{"compound": "Hf2S2SeTe", "space_group": "#156", "system": "Lu_{Hf} (6-fold site), 1 out of 8", "method": "optB88-vdW", "density of states within about 0.4 eV of the Fermi level [states/eV per atom]": 0.218}
{"compound": "Hf2Al4C5", "space_group": "#166", "method": "r²SCAN", "density of states within about 0.4 eV of the Fermi level [states/eV per atom]": 0.126}